Computed values

ordered Zr0.5Ti0.5Si in Pmmm, #47, 16 GPa; r²SCAN+rVV10; calculated band gap Eg: 0.00 eV
Sr2PbMnO6 in P-3m1, #164; PBEsol (remark: not the ground state); calculated band gap Eg: 0.36 eV